Calculated properties

MgO2Zn in P4/mmm, under biaxial strain of +2.4% in the (001) plane by PBEsol => m_e* 0.23 m_0
Mo in Im-3m, +1.6% biaxial strain in the (001) plane, other dimensions held by PW91 => bulk resistivity × MFP, basal plane 6.316 10⁻¹⁶ Ω m², ρλ along the c-axis 6.250 10⁻¹⁶ Ω m², strain-induced change in total energy 14.52 meV/atom, mean biaxial stress (tension positive) 9.134 GPa
rorisite (CaFCl) in P4/nmm by r2SCAN0 => calculated direct band gap 8.373 eV
Al2PSb in P-4m2 by PBE => directional harmonic mean hole mass ⟨1/m_h*⟩⁻¹ 0.233 m_0